{"compound": "Ta2Ni3CuGa2", "space_group": "Pn-3m", "method": "DFT (r2SCAN)", "density [g/cm³]": 11.68, "energy above competing phases [meV/atom]": 83, "cohesive energy [eV/atom]": 5.20, "states at Fermi level [per eV per atom]": 0.37}